DD-r2SCANH with spin-orbit coupling gives HfS3 (P2_1/m, #11) a bandgap difference (lowest direct − fundamental, DD-r2SCANH) of 0.08 eV.

r²SCAN predicts that a (31-2)-oriented Sc4TiN5 surface (C2/m, #12) has a vacuum work function of 2.55 eV.